DFT results

aqueous-phase rupture of the Ti–O linkage in Ti(OH)3-OTi(OH)3, a cluster mimicking TiO2, by HF2⁻ in the presence of NH4⁺ (3 further explicit waters, etchant at 1 mol/L, its parts already together, a path on which the metal first binds the new group) was studied in PBE0-D3(BJ)/SMD//B3LYP-D4 (remark: this method missed its lab check; includes the metal's uptake of water; the metal may hold too few waters; forms with a further bridge, which can be much lower, were left out), where its free-energy change from the separated reactants to the third intermediate at 25 °C (scissile bond intact, incoming non-water group coordinated to the metal) equals -27.9 kJ/mol, its G(TS4) − G(separated reactants) for Ti-O cleavage at 25 °C equals -0.6 kJ/mol and its Gibbs free energy of the product complex relative to the separated reactants at 25 °C equals -12.7 kJ/mol.